orthorhombic LaNiSn (Pnma), r2SCAN-relaxed structure, b < c < a
functional: HSE06
ballistic conductance per unit area across the (001) plane: 0.250 ×10¹⁵ S/m²
ballistic conductance per unit area across the (100) plane: 0.357 ×10¹⁵ S/m²
ballistic conductance per unit area across the (010) plane: 0.362 ×10¹⁵ S/m²
ballistic conductance per unit area across the (110) plane: 0.349 ×10¹⁵ S/m²
ballistic conductance per unit area across the (101) plane: 0.318 ×10¹⁵ S/m²
ballistic conductance per unit area across the (011) plane: 0.329 ×10¹⁵ S/m²

B33 HfPt, structure optimized with r2SCAN, axes chosen so that b > c > a
functional: GGA-PBEsol
remark: the lattice has imaginary phonons at 295 K in one or more functionals
ballistic conductance per unit area across the (111) plane: 0.486 ×10¹⁵ S/m²

tetragonal Y$_2$MgCu$_2$ (P4/mbm), r2SCAN-relaxed structure
functional: r²SCAN + spin-orbit coupling
ballistic conductance per unit area across the (001) plane: 0.594 ×10¹⁵ S/m²
ballistic conductance per unit area across the (100) plane: 0.598 ×10¹⁵ S/m²
ballistic conductance per unit area across the (110) plane: 0.587 ×10¹⁵ S/m²
ballistic conductance per unit area across the (101) plane: 0.645 ×10¹⁵ S/m²
ballistic conductance per unit area across the (111) plane: 0.650 ×10¹⁵ S/m²

tetragonal LaCu$_4$P$_3$ (P4/nmm), r2SCAN-relaxed structure
functional: r²SCAN
ballistic conductance per unit area across the (001) plane: 0.173 ×10¹⁵ S/m²
ballistic conductance per unit area across the (100) plane: 0.221 ×10¹⁵ S/m²
ballistic conductance per unit area across the (110) plane: 0.240 ×10¹⁵ S/m²
ballistic conductance per unit area across the (101) plane: 0.231 ×10¹⁵ S/m²
ballistic conductance per unit area across the (111) plane: 0.244 ×10¹⁵ S/m²

orthorhombic TiNiAs (Pnma), at the r2SCAN equilibrium geometry, lattice constants ordered b < a < c
functional: GGA-PBEsol
ballistic conductance per unit area across the (001) plane: 0.336 ×10¹⁵ S/m²
ballistic conductance per unit area across the (100) plane: 0.434 ×10¹⁵ S/m²
ballistic conductance per unit area across the (010) plane: 0.298 ×10¹⁵ S/m²
ballistic conductance per unit area across the (110) plane: 0.334 ×10¹⁵ S/m²
ballistic conductance per unit area across the (101) plane: 0.403 ×10¹⁵ S/m²
ballistic conductance per unit area across the (011) plane: 0.302 ×10¹⁵ S/m²

orthorhombic LiSr$_2$Ge$_3$ (Fmmm), r2SCAN-optimized geometry with lattice parameters a < b < c
functional: LAK
ballistic conductance per unit area across the (111) plane: 0.0820 ×10¹⁵ S/m²

hexagonal CaNi$_2$Si (P6$_3$/mmc), r2SCAN-relaxed structure
functional: LAK
ballistic conductance per unit area across the (0001) plane: 0.333 ×10¹⁵ S/m²
ballistic conductance per unit area across the (10$\bar{1}$0) plane: 0.886 ×10¹⁵ S/m²
ballistic conductance per unit area across the (11$\bar{2}$0) plane: 0.880 ×10¹⁵ S/m²
ballistic conductance per unit area across the (10$\bar{1}$1) plane: 0.845 ×10¹⁵ S/m²

TaNi2TeSe (Pnma), r2SCAN structure, axes b < a < c
functional: r²SCAN + spin-orbit coupling
remark: without dispersion, so weakly bound layers or chains may lie too far apart
ballistic conductance per unit area across the (001) plane: 0.0418 ×10¹⁵ S/m²
ballistic conductance per unit area across the (100) plane: 0.467 ×10¹⁵ S/m²
ballistic conductance per unit area across the (010) plane: 0.398 ×10¹⁵ S/m²
ballistic conductance per unit area across the (110) plane: 0.408 ×10¹⁵ S/m²
ballistic conductance per unit area across the (101) plane: 0.437 ×10¹⁵ S/m²
ballistic conductance per unit area across the (011) plane: 0.391 ×10¹⁵ S/m²

orthorhombic Y$_3$Cu$_4$Si$_4$ (Immm), r2SCAN-optimized geometry with lattice parameters a < b < c
functional: r²SCAN + spin-orbit coupling
ballistic conductance per unit area across the (001) plane: 0.180 ×10¹⁵ S/m²
ballistic conductance per unit area across the (100) plane: 0.298 ×10¹⁵ S/m²
ballistic conductance per unit area across the (010) plane: 0.228 ×10¹⁵ S/m²
ballistic conductance per unit area across the (110) plane: 0.299 ×10¹⁵ S/m²
ballistic conductance per unit area across the (101) plane: 0.292 ×10¹⁵ S/m²
ballistic conductance per unit area across the (011) plane: 0.230 ×10¹⁵ S/m²

orthorhombic ZrPtGe (Pnma), at the r2SCAN equilibrium geometry, lattice constants ordered b < a < c
functional: GGA-PBEsol
remark: its Fermi surface is small, so slight doping could change this greatly
ballistic conductance per unit area across the (001) plane: 0.0464 ×10¹⁵ S/m²
ballistic conductance per unit area across the (100) plane: 0.0416 ×10¹⁵ S/m²
ballistic conductance per unit area across the (010) plane: 0.0584 ×10¹⁵ S/m²
ballistic conductance per unit area across the (110) plane: 0.0559 ×10¹⁵ S/m²
ballistic conductance per unit area across the (101) plane: 0.0450 ×10¹⁵ S/m²
ballistic conductance per unit area across the (011) plane: 0.0565 ×10¹⁵ S/m²

orthorhombic BaRu$_2$Ge$_2$ (Fddd), r2SCAN-optimized geometry with lattice parameters a < b < c
functional: GGA-PBEsol
ballistic conductance per unit area across the (001) plane: 0.106 ×10¹⁵ S/m²
ballistic conductance per unit area across the (100) plane: 0.160 ×10¹⁵ S/m²
ballistic conductance per unit area across the (010) plane: 0.187 ×10¹⁵ S/m²
ballistic conductance per unit area across the (110) plane: 0.162 ×10¹⁵ S/m²
ballistic conductance per unit area across the (101) plane: 0.148 ×10¹⁵ S/m²
ballistic conductance per unit area across the (011) plane: 0.157 ×10¹⁵ S/m²

tetragonal BaPt$_2$Cd$_4$ (P4$_2$/mnm), r2SCAN-relaxed structure
functional: GGA-PBEsol
ballistic conductance per unit area across the (001) plane: 0.479 ×10¹⁵ S/m²
ballistic conductance per unit area across the (100) plane: 0.374 ×10¹⁵ S/m²
ballistic conductance per unit area across the (110) plane: 0.386 ×10¹⁵ S/m²
ballistic conductance per unit area across the (101) plane: 0.487 ×10¹⁵ S/m²
ballistic conductance per unit area across the (111) plane: 0.480 ×10¹⁵ S/m²

C49 hafnium disilicide
functional: LAK
remark: not checked against measurements
ballistic conductance per unit area across the (001) plane: 0.424 ×10¹⁵ S/m²
ballistic conductance per unit area across the (100) plane: 0.367 ×10¹⁵ S/m²
ballistic conductance per unit area across the (010) plane: 0.224 ×10¹⁵ S/m²
ballistic conductance per unit area across the (110) plane: 0.362 ×10¹⁵ S/m²
ballistic conductance per unit area across the (101) plane: 0.391 ×10¹⁵ S/m²
ballistic conductance per unit area across the (011) plane: 0.416 ×10¹⁵ S/m²

hexagonal LaIr$_3$Ge$_2$ (P6/mmm), r2SCAN-relaxed structure
functional: HSE06
ballistic conductance per unit area across the (0001) plane: 0.661 ×10¹⁵ S/m²
ballistic conductance per unit area across the (10$\bar{1}$0) plane: 0.238 ×10¹⁵ S/m²
ballistic conductance per unit area across the (11$\bar{2}$0) plane: 0.238 ×10¹⁵ S/m²
ballistic conductance per unit area across the (10$\bar{1}$1) plane: 0.558 ×10¹⁵ S/m²

cubic ZrTi$_2$H$_4$ (Fd$\bar{3}$m), r2SCAN-relaxed structure
functional: r²SCAN
remark: its Fermi surface is small, so slight doping could change this greatly
ballistic conductance per unit area across the (001) plane: 0.0296 ×10¹⁵ S/m²
ballistic conductance per unit area across the (110) plane: 0.0304 ×10¹⁵ S/m²
ballistic conductance per unit area across the (111) plane: 0.0301 ×10¹⁵ S/m²

orthorhombic Y$_3$Ge$_4$ (Cmcm), r2SCAN-optimized geometry with lattice parameters a < b < c
functional: r²SCAN
ballistic conductance per unit area across the (001) plane: 0.277 ×10¹⁵ S/m²
ballistic conductance per unit area across the (100) plane: 0.287 ×10¹⁵ S/m²
ballistic conductance per unit area across the (010) plane: 0.222 ×10¹⁵ S/m²
ballistic conductance per unit area across the (110) plane: 0.281 ×10¹⁵ S/m²
ballistic conductance per unit area across the (101) plane: 0.286 ×10¹⁵ S/m²
ballistic conductance per unit area across the (011) plane: 0.231 ×10¹⁵ S/m²

cubic YRh$_3$C (Pm$\bar{3}$m), r2SCAN-relaxed structure
functional: r²SCAN + spin-orbit coupling
ballistic conductance per unit area across the (001) plane: 0.110 ×10¹⁵ S/m²
ballistic conductance per unit area across the (110) plane: 0.0959 ×10¹⁵ S/m²
ballistic conductance per unit area across the (111) plane: 0.0965 ×10¹⁵ S/m²

Sr2Rh (Fm-3m), r2SCAN structure
functional: GGA-PBEsol
remark: the lattice has imaginary phonons at 295 K in one or more functionals
ballistic conductance per unit area across the (001) plane: 0.409 ×10¹⁵ S/m²
ballistic conductance per unit area across the (110) plane: 0.448 ×10¹⁵ S/m²
ballistic conductance per unit area across the (111) plane: 0.469 ×10¹⁵ S/m²

Cu3AsSe4 (I-42m), r2SCAN structure
functional: HSE06
remark: its Fermi surface is small, so slight doping could change this greatly
ballistic conductance per unit area across the (001) plane: 0.0210 ×10¹⁵ S/m²
ballistic conductance per unit area across the (100) plane: 0.0218 ×10¹⁵ S/m²
ballistic conductance per unit area across the (110) plane: 0.0221 ×10¹⁵ S/m²
ballistic conductance per unit area across the (101) plane: 0.0219 ×10¹⁵ S/m²
ballistic conductance per unit area across the (111) plane: 0.0219 ×10¹⁵ S/m²

β1-NiZn (P4/mmm)
functional: r²SCAN
remark: not checked against measurements
ballistic conductance per unit area across the (001) plane: 1.05 ×10¹⁵ S/m²
ballistic conductance per unit area across the (100) plane: 0.683 ×10¹⁵ S/m²
ballistic conductance per unit area across the (110) plane: 0.593 ×10¹⁵ S/m²
ballistic conductance per unit area across the (101) plane: 0.782 ×10¹⁵ S/m²
ballistic conductance per unit area across the (111) plane: 0.732 ×10¹⁵ S/m²
orientation-averaged ballistic conductance per unit area: 0.765 ×10¹⁵ S/m²

B19 WIr
functional: HSE06
remark: not checked against measurements
ballistic conductance per unit area across the (001) plane: 0.754 ×10¹⁵ S/m²
ballistic conductance per unit area across the (100) plane: 0.978 ×10¹⁵ S/m²
ballistic conductance per unit area across the (010) plane: 0.985 ×10¹⁵ S/m²
ballistic conductance per unit area across the (110) plane: 1.03 ×10¹⁵ S/m²
ballistic conductance per unit area across the (101) plane: 0.919 ×10¹⁵ S/m²
ballistic conductance per unit area across the (011) plane: 0.970 ×10¹⁵ S/m²

orthorhombic YIrSi (Pnma), at the r2SCAN equilibrium geometry, lattice constants ordered b < a < c
functional: LAK
ballistic conductance per unit area across the (111) plane: 0.278 ×10¹⁵ S/m²

trigonal LaAlSi$_2$ (P$\bar{3}$m1), r2SCAN-relaxed structure
functional: r²SCAN + spin-orbit coupling
ballistic conductance per unit area across the (0001) plane: 0.124 ×10¹⁵ S/m²
ballistic conductance per unit area across the (10$\bar{1}$0) plane: 0.383 ×10¹⁵ S/m²
ballistic conductance per unit area across the (11$\bar{2}$0) plane: 0.392 ×10¹⁵ S/m²
ballistic conductance per unit area across the (10$\bar{1}$1) plane: 0.362 ×10¹⁵ S/m²

orthorhombic LuNiGe (Pnma), at the r2SCAN equilibrium geometry, lattice constants ordered b < a < c
functional: HSE06
ballistic conductance per unit area across the (111) plane: 0.529 ×10¹⁵ S/m²

orthorhombic Ni$_3$Sn$_2$ (Pnma), at the r2SCAN equilibrium geometry, lattice constants ordered b < a < c
functional: GGA-PBEsol
ballistic conductance per unit area across the (001) plane: 0.426 ×10¹⁵ S/m²
ballistic conductance per unit area across the (100) plane: 0.660 ×10¹⁵ S/m²
ballistic conductance per unit area across the (010) plane: 0.485 ×10¹⁵ S/m²
ballistic conductance per unit area across the (110) plane: 0.529 ×10¹⁵ S/m²
ballistic conductance per unit area across the (101) plane: 0.576 ×10¹⁵ S/m²
ballistic conductance per unit area across the (011) plane: 0.465 ×10¹⁵ S/m²

orthorhombic HfAu$_3$ (Pmmn), structure optimized with r2SCAN, axes chosen so that b > c > a
functional: HSE06
ballistic conductance per unit area across the (111) plane: 0.493 ×10¹⁵ S/m²

KHg2-type SrAl$_2$, structure optimized with r2SCAN, axes chosen so that b > c > a
functional: r²SCAN + spin-orbit coupling
ballistic conductance per unit area across the (111) plane: 0.158 ×10¹⁵ S/m²

Y2B3C2 (Cmmm), r2SCAN structure, axes a < c < b
functional: r²SCAN
ballistic conductance per unit area across the (001) plane: 0.462 ×10¹⁵ S/m²
ballistic conductance per unit area across the (100) plane: 0.504 ×10¹⁵ S/m²
ballistic conductance per unit area across the (010) plane: 0.646 ×10¹⁵ S/m²
ballistic conductance per unit area across the (110) plane: 0.515 ×10¹⁵ S/m²
ballistic conductance per unit area across the (101) plane: 0.493 ×10¹⁵ S/m²
ballistic conductance per unit area across the (011) plane: 0.478 ×10¹⁵ S/m²

cubic WAl$_{12}$ (Im$\bar{3}$), r2SCAN-relaxed structure
functional: r²SCAN + spin-orbit coupling
ballistic conductance per unit area across the (001) plane: 0.315 ×10¹⁵ S/m²
ballistic conductance per unit area across the (110) plane: 0.328 ×10¹⁵ S/m²
ballistic conductance per unit area across the (111) plane: 0.322 ×10¹⁵ S/m²

tetragonal Pd$_2$Be (I4/mmm)
functional: r²SCAN
remark: not checked against measurements
ballistic conductance per unit area across the (001) plane: 0.756 ×10¹⁵ S/m²
ballistic conductance per unit area across the (100) plane: 0.852 ×10¹⁵ S/m²
ballistic conductance per unit area across the (110) plane: 0.848 ×10¹⁵ S/m²
ballistic conductance per unit area across the (101) plane: 0.829 ×10¹⁵ S/m²
ballistic conductance per unit area across the (111) plane: 0.851 ×10¹⁵ S/m²
orientation-averaged ballistic conductance per unit area: 0.825 ×10¹⁵ S/m²

orthorhombic V$_3$GeN (Cmcm), structure optimized with r2SCAN, axes chosen so that b > c > a
functional: r²SCAN + spin-orbit coupling
remark: a lower, magnetic state may exist
ballistic conductance per unit area across the (111) plane: 0.635 ×10¹⁵ S/m²

tetragonal Ni$_2$B (dinickel boride) (I4/mcm), r2SCAN-relaxed structure
functional: GGA-PBEsol
ballistic conductance per unit area across the (001) plane: 1.10 ×10¹⁵ S/m²
ballistic conductance per unit area across the (100) plane: 0.819 ×10¹⁵ S/m²
ballistic conductance per unit area across the (110) plane: 0.883 ×10¹⁵ S/m²
ballistic conductance per unit area across the (101) plane: 1.04 ×10¹⁵ S/m²
ballistic conductance per unit area across the (111) plane: 1.02 ×10¹⁵ S/m²